ZnAs2O4 (P21/c, monoclinic) by r²SCAN+rVV10 -> mean Bader charge (Zn) 1.37 e, mean Bader charge (As) 1.81 e, mean Bader charge (O) -1.25 e